Crystal	Space group	System	Theory	Remark	Result
amorphous Si2N2O terminated with 1.7 NH2, 3.4 OH and 3.4 NH groups per nm²	-	etch step (*NH)2(*O)Si(OH) + HF(g) + NH3(g) → (*NH)(*O)SiF(OH) + *NH2 + NH3(g) (HF breaking the Si-N back bond, with NH3 as the proton's relay), at the Si that starts bonded to O at 1.62, O at 1.66, N at 1.70 and N at 1.73 Å, whose 1.73 Å bond breaks, 1.18 nm² cell	r2SCAN+rVV10	its edge-sharing tetrahedra may be unusually reactive; one patch of a glass that a learned potential made; one site of one small amorphous model; the surface is metastable, as it has a lower form	calculated thin-slab E_gap incl. surface states after reaction and desorption of any volatile product 4.39 eV
reduced-density amorphous InGaZnO4 (ρ = 5.53 g cm⁻³)	-	In atom (neighbours O at 2.10, 2.17, 2.17, 2.23, 2.26 and 2.32 Å; nearest metal Zn at 3.03 Å; 4.86 Å from the defect) at an O vacancy (charge +1; the missing O was bonded to 2 In and 1 Zn; nearest metals In at 2.1 Å, In at 2.1 Å, Zn at 2.7 Å, Zn at 3.6 Å and Zn at 3.7 Å)	LAK on r2SCAN geometries	a learned potential made the glass; it may ionize in a larger cell; this form is never the stable one in HSE06	site-projected s spin magnetisation (PAW sphere) 0.007 electrons; l = 1 projected spin population in the atom's PAW augmentation sphere 0.004 electrons; on-site d spin population (PAW sphere) 0.001 electrons
GaN	-	substitutional manganese on the gallium site (MnGa), charge -1, 5 unpaired electrons, no free-carrier scattering, 1e20 defects/cm³, averaged over directions	HSE06 (partly with r2SCAN force constants) + T-matrix and Boltzmann transport	the same calculation in r2SCAN missed its lab check on dopants that give free carriers; the defect's scattering is probably a little low; leaves out scattering by the defect's spin or reorientation	lattice thermal conductivity κ_L at 300 K for a boundary mean free path of 20 nm 19.1 W/m·K; lattice thermal conductivity κ_L at 300 K for a boundary mean free path of 100 nm 48.3 W/m·K; lattice thermal conductivity κ_L at 300 K for a boundary mean free path of 1000 nm 103 W/m·K
indium gallium oxide (amorphous, 1 In per 2 Ga)	-	In atom (neighbours O at 2.03, 2.04, 2.20, 2.22 and 2.30 Å; H at 2.19 Å; nearest metal Ga at 3.07 Å; 2.19 Å from the defect) at an O vacancy holding two H (charge +1; as two H on metals; the missing O was bonded to 1 In and 2 Ga; nearest metals Ga at 1.8 Å, In at 2.4 Å, In at 3.1 Å, Ga at 3.3 Å and Ga at 3.4 Å)	DFT (r2SCAN)	a learned potential made the glass; this method's Ga and In couplings were 30 to 70% too small in two measured radicals; the isotropic part lacks core polarization; this form is never the stable one in HSE06	isotropic part of the ¹¹⁵In hyperfine tensor -93.0 MHz; A_min(¹¹⁵In) (hyperfine principal value of smallest magnitude) -79.0 MHz; second-strongest principal hyperfine coupling to the indium-115 nucleus -95.0 MHz; A_max(¹¹⁵In) (hyperfine principal value of largest magnitude) -104 MHz
gas-phase reaction GaH2(CF3) → GaH2 + CF3	-	-	a collision-limit estimate on ωB97M-V//PBE0-D3(BJ)	not checked against measurements	maximum possible log10 k∞ at 200 °C, k∞ in s⁻¹ -16.9; maximum possible log10 k∞ at 300 °C, k∞ in s⁻¹ -10.9; maximum possible log10 k∞ at 400 °C, k∞ in s⁻¹ -6.7
zinc-blende BP	F-43m, cubic	substitutional hafnium on the boron site (HfB), charge +1, Hf relaxed off the site, no free-carrier scattering, 1e20 defects/cm³	PBEsol (partly with r2SCAN force constants) + T-matrix and Boltzmann transport	the same calculation in r2SCAN missed its lab check on dopants that give free carriers; from a small supercell, whose images affect the defect strongly	mean phonon-defect scattering rate τ⁻¹ at a frequency of 1.5 THz 2.1 ns⁻¹; mean phonon-defect scattering rate τ⁻¹ at a frequency of 2 THz 12 ns⁻¹; mean phonon-defect scattering rate τ⁻¹ at a frequency of 3 THz 790 ns⁻¹; mean phonon-defect scattering rate τ⁻¹ at a frequency of 4 THz 110 ns⁻¹; mean phonon-defect scattering rate τ⁻¹ at a frequency of 6 THz 150 ns⁻¹; mean phonon-defect scattering rate τ⁻¹ at a frequency of 8 THz 160 ns⁻¹
clean Si(001)-2×1, with one Ga atom just under the site	-	reaction SiH4(g) → SiH3* + H* (dissociative adsorption) at the two atoms of one dimer (bare Si and bare Si), 2.36 nm² cell	transition-state theory on rev-vdW-DF2//r2SCAN+rVV10	r2SCAN+rVV10 missed its lab check on barriers	log10(rate/s⁻¹) per free site from the gas at 1 Torr, 400 °C 2.3; log10(rate/s⁻¹) per free site from the gas at 1 Torr, 600 °C 2.5; log10(rate/s⁻¹) per free site from the gas at 1 Torr, 800 °C 2.6; log10(rate/s⁻¹) per free site from the gas at 1 Torr, 1000 °C 2.7; common logarithm of the rate constant in s⁻¹ for the adsorbed reactant to cross the barrier at 400 °C 9.3; common logarithm of the rate constant in s⁻¹ for the adsorbed reactant to cross the barrier at 600 °C 9.9
amorphous Ga2O3	-	Ga atom (neighbours O at 1.84, 1.85, 1.89 and 1.91 Å; nearest metal Ga at 3.01 Å; 4.41 Å from the defect) at an O vacancy holding one H (charge 0; as H on metal; the missing O was bonded to 3 Ga; nearest metals Ga at 1.8 Å, Ga at 1.8 Å, Ga at 2.5 Å, Ga at 3.1 Å and Ga at 3.4 Å)	LAK on r2SCAN geometries	a learned potential made the glass; this form is never the stable one in HSE06	site-projected s spin magnetisation (PAW sphere) 0.005 electrons; l = 1 projected spin population in the atom's PAW augmentation sphere 0.005 electrons; on-site d spin population (PAW sphere) 0.001 electrons
freestanding (110) film of cubic-phase CeO2 (fluorite, space group Fm-3m) with a thickness of 8 cation layers	-	with 2 H2O taken up on each face per 42 Å² cell	r2SCAN+rVV10	not checked against measurements	diagonal component of the surface stress tensor along the 5.43 Å cell edge (tension positive) -0.40 N/m; surface stress perpendicular to the 5.43 Å cell edge (tensile positive) 2.23 N/m; magnitude of the surface stress f_xy (x along the 5.43 Å cell edge) 0.00 N/m
Si(001)/Si2N2O interface	-	Si dangling bond (backed by three Si, a centre of the Pb family) near the interface, 0.8 Å into the Si from interface 1, total charge +1, reaction: among the atoms of Si-H + H in a bond of the channel, a step that breaks Si-H and forms Si-Si and H-H	DFT (r2SCAN)	one path at one site in one model; the same calculation in HSE06 missed its lab check	energy of the initial state with respect to a lone neutral dangling bond, a free H2 molecule and a hole at the Si VBM -0.20 eV; energy of the final configuration relative to an isolated uncharged dangling bond, H2 in vacuum and a hole at the valence-band maximum of silicon 0.43 eV
HfNi2Si2	I4/mmm, tetragonal	-	PBEsol + Boltzmann transport	the same calculation in r2SCAN missed its lab check	a-axis phonon-limited resistivity at 373 K 19.6 uOhm cm; electrical resistivity due to phonon scattering at 373 K, current along c 10.9 uOhm cm; orientationally averaged phonon-limited resistivity at 373 K 15.5 uOhm cm
gas-phase EI fragmentation NiPr + e⁻ → [(CH3)2CN]⁺ (rearrangement ion) + H + 2e⁻	-	parent molecule: isopropylnitrene	r2SCAN-D4//ωB97X-D3(BJ)	not checked against measurements	thermodynamic energy threshold E_thr at 0 K 7.55 eV